Computed values

At the PBEsol level, the (10-10) surface of PtCu5 [P-3m1] (4.5 Å film) shows a surface formation energy of 1.85 J/m².
According to PW91, a 2D form of trigonal WSSe [No. 164] (1 ML) (remark: doubtful) has a conduction band minimum below the vacuum level of 3.16 eV.
At the PET-OMAD-S (machine-learned potential) level, orthorhombic Ti2CSi [No. 44] shows a mean atomic volume of 12.0 Å³/atom.
At the PET-OMat-S (machine-learned potential) level, orthorhombic Ag2CuSn [No. 59] shows a formation energy from the elements of 0.04 eV/atom.